Computed values

formula  case  theory  remark  result
H/Ge(100)-(2×1) (1 ML, one H per dimer atom)  -  r²SCAN ΔSCF on r²SCAN+rVV10 geometries  a 3p hole stands in for the 3d one  core-level Ge 3d5/2 binding energy (interior line, about 4 Å deep, from the vacuum level, calibrated to one measured line) 33.66 eV
H-terminated Si0.5Ge0.5(100)-(2×1) (one H per dimer atom)  surface Ge atom (bonded to H, Si and Ge, and to O of the adsorbate; level with the adsorbate-free surface's top heavy atom) beside reacted O3 (split into O (on Si) and O2 (on Ge and Si)), adsorbed at an areal density of 0.82/nm²  PBEsol ΔSCF on r²SCAN+rVV10 geometries  one random arrangement of the alloy; a 3p hole stands in for the 3d one; other products may be lower  core-level Ge 3d5/2 binding energy (from the vacuum level of the adsorbate-free surface, calibrated to one measured line) 34.45 eV; core-level Ge 3d5/2 binding-energy shift (relative to the substrate's own line) 0.77 eV
uncovered (0001) face of ruthenium  Ge atom (in ClGe; bonded to Cl, and to 3 Ru of the surface) of reacted GeCl4 (split into ClGe (on Ru) and 3 × Cl (on Ru)), adsorbed at an areal density of 0.99/nm²  PBEsol ΔSCF on r²SCAN+rVV10 geometries  its lab check passed, but had no case like this; a 3p hole stands in for the 3d one; other products may be lower  core-level Ge 3d5/2 binding energy (from the Fermi level, calibrated to one measured line) 29.04 eV
bare rutile GeO2(110)  surface Ge atom (bonded to 6 O; 1.1 Å below the surface's top heavy atom; one of 6 alike)  r²SCAN ΔSCF on r²SCAN+rVV10 geometries  its lab check passed, but had no case like this; a 3p hole stands in for the 3d one  core-level Ge 3d5/2 binding energy (from the vacuum level, calibrated to one measured line) 37.80 eV; core-level Ge 3d5/2 binding-energy shift (relative to the substrate's own line) -0.73 eV; initial-state part of the Ge 3d5/2 shift (relative to the substrate's own line) -0.99 eV; final-state (screening) part of the Ge 3d5/2 shift (relative to the substrate's own line) 0.26 eV
gaseous germanium tetraiodide (GeI4)  Ge atom (bonded to 4 I), free molecule  HSE06 ΔSCF on r²SCAN+rVV10 geometries  a 3p hole stands in for the 3d one  core-level Ge 3d5/2 binding energy (from the vacuum level, calibrated to one measured line) 38.14 eV; core-level Ge 3d5/2 binding-energy shift (relative to Ge bonded to 4 H in gaseous GeH4) 1.29 eV